Simulation summary

Formula	Symmetry	System	Theory	Result
Cu3NiO4	C2/m	-	r²SCAN+U	computed minimum direct band gap 1.51 eV
B19 MoIr	Pmma	spin-orbit: if heavy	the Boltzmann equation for a metal (r²SCAN, scaled by Ziman's formula, with PBEsol's spin-orbit correction)	Ziman resistivity ρe-ph at T = 77 K (r²SCAN plus SOC correction, if any) 1.77 μΩ-cm
NaInGeO4	Pnma, #62	carriers: electrons	HSE06 with spin-orbit coupling where it matters	me* 0.33 m₀
CaLu2O4	Fd-3m, #227	temperature: 300	Boltzmann equation in the hybrid HSE06	HSE06-BTE ⟨κl⟩ at 300 K 14.85 W/mK; κL along the lowest-κ direction at 300 K (HSE06, BTE) 14.85 W/mK; ratio of largest to smallest principal lattice thermal conductivity at 300 K from the phonon Boltzmann equation at the HSE06 level 1.00; mean frequency-normalised phonon linewidth at 300 K from HSE06 Boltzmann transport 1.79 %; HSE06 BTE fraction of phonon thermal conductivity arising from intermode tunneling at 300 K 3.40 %
laitakarite (Bi4Se2S)	-	-	r²SCAN+rVV10, from the Fermi surface	average plasma frequency ωp 1.12 eV
TiV4C4	C2/m, #12	-	DFT (PBEsol)	atomic volume 9.8 Å^3/atom
OsB4	P4_2/nmc, #137	temperature: 300	r2SCAN meta-GGA	r2SCAN Boltzmann-transport lattice thermal conductivity κl along the best-conducting direction at 300 K 77.12 W/mK; average lattice thermal conductivity κL at 300 K without isotope scattering (Boltzmann transport equation, r2SCAN) 80.32 W/mK; four-phonon contribution to the total scattering rate of heat-carrying phonons at 300 K (BTE, r2SCAN) 0.7 %; phonon mean free path at 50% cumulative lattice thermal conductivity at 300 K (BTE, r2SCAN) 270.1 nm; BTE-calculated LTC along the a axis at 300 K using r2SCAN 77.12 W/mK; component of the lattice thermal conductivity tensor along b at 300 K (DFT-r2SCAN, BTE) 77.12 W/mK
YNbB4	Pmmm, #47	-	r2SCAN meta-GGA	magnetization M 0.00 μB/atom